{"compound": "Na(NH3)I", "space_group": "P21/m, No. 11", "method": "r²SCAN+rVV10", "bulk elastic modulus [GPa]": 11}
{"compound": "HfRuTe", "space_group": "F-43m, No. 216", "method": "r²SCAN+rVV10", "bulk elastic modulus [GPa]": 162}
{"compound": "kesterite Ag2ZnGeS4", "method": "r²SCAN", "bulk elastic modulus [GPa]": 65}
{"compound": "Er4BiSb3", "space_group": "Pm-3m, No. 221", "method": "r²SCAN", "bulk elastic modulus [GPa]": 65}
{"compound": "Y3Pt5Se", "space_group": "Pmmn", "method": "r²SCAN", "bulk elastic modulus [GPa]": 121}
{"compound": "Sn2AsTe", "space_group": "P2/m, No. 10", "method": "r²SCAN+rVV10", "bulk elastic modulus [GPa]": 36}
{"compound": "MgAl3As3Te", "space_group": "Pmc21, No. 26", "method": "r²SCAN", "bulk elastic modulus [GPa]": 62}
{"compound": "Zr3NbMoMnGe3", "space_group": "Immm, No. 71", "method": "r²SCAN", "bulk elastic modulus [GPa]": 143}
{"compound": "B19 NbPt", "method": "r²SCAN", "bulk elastic modulus [GPa]": 241}
{"compound": "Pb3HgRu4O14", "space_group": "R-3m, No. 166", "method": "r²SCAN", "bulk elastic modulus [GPa]": 150}
{"compound": "Y2Si2O7", "space_group": "Fd-3m, No. 227", "method": "r²SCAN", "bulk elastic modulus [GPa]": 244, "experiment": "Y2Si2O7 (γ, P21/c): bulk modulus 112 GPa (ceramic)"}
{"compound": "Pd5B", "space_group": "P21/c, No. 14", "method": "r²SCAN", "bulk elastic modulus [GPa]": 173}